Calculated properties

- the reaction Zr(N(CH3)2)3Cp(g) + 3 SiH2I2(g) → ZrSi2(s) + CpH(g) + SiI4(g) + 3 CH3NCH2(g) + 3 H2(g) + 2 HI(g): optB88-vdW//rev-vdW-DF2 (remark: this method missed its lab check, putting depositions too far uphill) ΔE_el for the reaction 5.54 eV, Gibbs reaction energy at 200 °C, all gases at 1 bar each 1.27 eV, Gibbs reaction energy at 300 °C, all gases at 1 bar each 0.51 eV, Gibbs reaction energy at 400 °C, all gases at 1 bar each -0.25 eV
- reaction 2 MoOCl4(g) + 4 H2(g) + 4/3 NH3(g) → Mo2N(s) + 1/6 N2(g) + 8 HCl(g) + 2 H2O(g): optB88-vdW//rev-vdW-DF2 (remark: this method missed its lab check, putting depositions too far uphill) ΔE_el for the reaction 2.21 eV, Gibbs reaction energy at 200 °C, all gases at 1 bar each 0.15 eV, Gibbs reaction energy at 300 °C, all gases at 1 bar each -0.27 eV, Gibbs reaction energy at 400 °C, all gases at 1 bar each -0.69 eV
- the reaction 6 AlH3(N(CH3)3)(g) + WCl6(g) → W(s) + 6 AlCl(g) + 6 N(CH3)3(g) + 9 H2(g): optB88-vdW//rev-vdW-DF2 (remark: this method missed its lab check, putting depositions too far uphill) ΔE_el for the reaction 4.24 eV, Gibbs reaction energy at 200 °C, all gases at 1 bar each -5.39 eV, Gibbs reaction energy at 300 °C, all gases at 1 bar each -7.25 eV, Gibbs reaction energy at 400 °C, all gases at 1 bar each -9.12 eV
- the reaction 5 Mo(CO)6(g) + 3/2 Si2Cl6(g) + 9/2 H2(g) → Mo5Si3(s) + 30 CO(g) + 9 HCl(g): rev-vdW-DF2 (remark: this method missed its lab check, putting depositions too far uphill) ΔE_el for the reaction 28.85 eV, Gibbs reaction energy at 200 °C, all gases at 1 bar each 7.91 eV, Gibbs reaction energy at 300 °C, all gases at 1 bar each 3.89 eV, Gibbs reaction energy at 400 °C, all gases at 1 bar each -0.06 eV
- the reaction Rh(CH2CHCH2)(CO)2(g) + 4 O2(g) → Rh(s) + 5 CO2(g) + 5/2 H2(g): r2SCAN+rVV10//rev-vdW-DF2 (remark: this method missed its lab check, putting depositions too far uphill) ΔE_el for the reaction -16.86 eV, Gibbs reaction energy at 200 °C, all gases at 1 bar each -18.18 eV, Gibbs reaction energy at 300 °C, all gases at 1 bar each -18.40 eV, Gibbs reaction energy at 400 °C, all gases at 1 bar each -18.62 eV
- reaction Mo(C6H6)2(g) + 4 SiH3Cl(g) → MoSi2(s) + C6H6(g) + 2 SiCl2(g) + 3 C2H2(g) + 6 H2(g): optB88-vdW//rev-vdW-DF2 (remark: this method missed its lab check, putting depositions too far uphill) ΔE_el for the reaction 6.70 eV, Gibbs reaction energy at 200 °C, all gases at 1 bar each 1.53 eV, Gibbs reaction energy at 300 °C, all gases at 1 bar each 0.56 eV, Gibbs reaction energy at 400 °C, all gases at 1 bar each -0.41 eV
- reaction 1.362 W(s) + CO(g) → 0.02128 W17O47(s) + WC(s): RPBE//rev-vdW-DF2 (remark: not checked against measurements) ΔE_el for the reaction -2.03 eV, Gibbs reaction energy at 200 °C, all gases at 1 bar each -1.10 eV, Gibbs reaction energy at 300 °C, all gases at 1 bar each -0.91 eV, Gibbs reaction energy at 400 °C, all gases at 1 bar each -0.72 eV
- the reaction Cu(hfac)2(g) + 2 Al(CH3)3(g) + 21/2 H2(g) → CuAl(s) + Al(hfac)(CH3)2(g) + CH3CCH(g) + C2H4(g) + 4 CH4(g) + 2 H2O(g) + 6 HF(g), hfac: hexafluoroacetylacetonate: optB88-vdW//rev-vdW-DF2 (remark: this method missed its lab check, putting depositions too far uphill) ΔE_el for the reaction -8.29 eV, Gibbs reaction energy at 200 °C, all gases at 1 bar each -8.54 eV, Gibbs reaction energy at 300 °C, all gases at 1 bar each -8.90 eV, Gibbs reaction energy at 400 °C, all gases at 1 bar each -9.22 eV